Calculated properties

Crystal	Space group	System	Method	Remark	Result
trigonal CaBeAsH	P3m1	-	GGA-PBEsol	-	lowest optical phonon frequency at Γ (imaginary shown as negative) 182.8 1/cm; direction-averaged optical dielectric constant 9.540; n_∞ (orientational average) 3.089
monoclinic IrHgO4	P2/m	-	GGA-PBEsol	-	lowest optical phonon frequency at Γ (imaginary shown as negative) 46.17 1/cm
tetragonal CeSn	I41/amd	-	GGA-PBEsol	-	lowest optical phonon frequency at Γ (imaginary shown as negative) 52.60 1/cm
monoclinic ZrTa7C4	Pm	-	PET-MAD-S 1.6 (machine-learned potential)	-	lowest optical phonon frequency at Γ (imaginary shown as negative) 84.01 1/cm
monoclinic AgCu7	P2/m	-	PET-OMat-S (machine-learned potential)	-	lowest optical phonon frequency at Γ (imaginary shown as negative) 57.12 1/cm
orthorhombic Sb4N6S	Pnnm	-	GGA-PBEsol	-	lowest optical phonon frequency at Γ (imaginary shown as negative) -181.1 1/cm
Cs6TaNbSe8	P-43m	-	GGA-PBEsol	-	lowest optical phonon frequency at Γ (imaginary shown as negative) -25.46 1/cm; lowest photon energy hν with α ≥ 10 μm⁻¹ 2.454 eV; optical reflectance for 589 nm light 22.05 %; 589 nm refractive index 2.764; imaginary part of the refractive index at 589 nm 0.127; 193 nm refractive index 1.844
tetragonal MnPdP	P4/nmm	-	MACE-MPA-0 (machine-learned potential)	-	lowest optical phonon frequency at Γ (imaginary shown as negative) 54.57 1/cm
tetragonal HfFeBC	P4/nmm	-	GGA-PBEsol	not the ground state	lowest optical phonon frequency at Γ (imaginary shown as negative) 114.5 1/cm
CaCu3O4	Cmmm	-	MACE-MPA-0 (machine-learned potential)	-	lowest optical phonon frequency at Γ (imaginary shown as negative) 95.44 1/cm
tetragonal Ge2CdBi2	I4/mmm	-	PET-OMAD-S (machine-learned potential)	-	lowest optical phonon frequency at Γ (imaginary shown as negative) -38.53 1/cm
cubic PdAgZnIn	F-43m	-	PET-OMat-S (machine-learned potential)	-	lowest optical phonon frequency at Γ (imaginary shown as negative) 86.69 1/cm
RbZnCoH6	P312	-	r²SCAN	-	lowest optical phonon frequency at Γ (imaginary shown as negative) 62.33 1/cm
triclinic C5H5N3O	P-1	at 8 GPa	r²SCAN+D3(BJ)	-	lowest optical phonon frequency at Γ (imaginary shown as negative) 69.16 1/cm
rhombohedral HgIn4Sb4Te	R3m	-	PET-OMat-S (machine-learned potential)	-	lowest optical phonon frequency at Γ (imaginary shown as negative) 18.55 1/cm
rhombohedral Au3Cu2	R-3m	-	EAM (force field)	-	lowest optical phonon frequency at Γ (imaginary shown as negative) 37.11 1/cm
rhombohedral GeSi6C6Sn	R3m	-	SevenNet-0 (machine-learned potential)	-	lowest optical phonon frequency at Γ (imaginary shown as negative) 50.03 1/cm
tetragonal WCrIr6	P4/mmm	-	MACE-MPA-0 (machine-learned potential)	-	lowest optical phonon frequency at Γ (imaginary shown as negative) 107.7 1/cm
monoclinic SnO2 (tin(IV) oxide)	P21/c	-	GGA-PBEsol	-	lowest optical phonon frequency at Γ (imaginary shown as negative) -144.1 1/cm
2H-plumbous iodide	-	-	DFT-LDA	-	lowest optical phonon frequency at Γ (imaginary shown as negative) 65.93 1/cm
K2PuCl6	P-3m1	-	GGA-PBEsol	-	lowest optical phonon frequency at Γ (imaginary shown as negative) -49.89 1/cm
In2O2Te	I4/mmm	-	GGA-PBEsol	-	lowest optical phonon frequency at Γ (imaginary shown as negative) -37.25 1/cm
Hf3ZrO8	I-42m	-2% biaxial strain in the (001) plane	r²SCAN	-	lowest optical phonon frequency at Γ (imaginary shown as negative) 64.88 1/cm; direction-averaged optical dielectric constant 4.807; n_∞ (orientational average) 2.192; birefringence n_∥ − n_⊥ relative to the optic axis -0.074
orthorhombic Ga4AlInN6	Cmmm	+0.8% uniaxial strain along [001]	PET-OMat-S (machine-learned potential)	-	lowest optical phonon frequency at Γ (imaginary shown as negative) -84.32 1/cm
tetragonal CSe2 (carbon diselenide)	P42/mnm	at 1 GPa	rVV10	-	lowest optical phonon frequency at Γ (imaginary shown as negative) 41.61 1/cm
Sc4AgZn2In	R-3m	-	PET-OMat-S (machine-learned potential)	-	lowest optical phonon frequency at Γ (imaginary shown as negative) 67.54 1/cm
cubic Ta3TiMn8Ga4	Pm-3m	-	PET-OMat-S (machine-learned potential)	-	lowest optical phonon frequency at Γ (imaginary shown as negative) 129.1 1/cm
rhombohedral Zr6CBi	R-3	-	HSE	-	lowest optical phonon frequency at Γ (imaginary shown as negative) 60.95 1/cm
triclinic C10H2CuF12O4	P-1	at 4 GPa	r²SCAN+D3(BJ)	-	lowest optical phonon frequency at Γ (imaginary shown as negative) 46.91 1/cm
TiFe5	F-43m	-	GGA-PBEsol	-	lowest optical phonon frequency at Γ (imaginary shown as negative) 165.2 1/cm
rhombohedral LuCr2AlO6	R3	-	HSEsol	-	lowest optical phonon frequency at Γ (imaginary shown as negative) 157.2 1/cm
rhombohedral zinc orthogermanate	-	-2% uniaxial strain along [0001]	r²SCAN	-	lowest optical phonon frequency at Γ (imaginary shown as negative) 64.91 1/cm